Calculated properties

## rhombohedral InBi3S3Se3 (space group R3m, #160)
PBE+D3(BJ) results
volume: 26 Å³/atom

## Ta3NbC4 (space group Pm-3m), +1.6% biaxial strain in the (001) plane
PBE results
remark: without LO-TO splitting
top optical phonon: 625 cm-1